First-principles data

GaHfZr2N4 (space group P2/m, No. 10), on the lattice of ScHfZr2N4 / SevenNet-l3i5 (machine-learned potential) / bulk modulus: 217 GPa
Yb2O2S (space group P-3m1, No. 164), at 3 GPa / HSE06 / V/N: 15 A^3/atom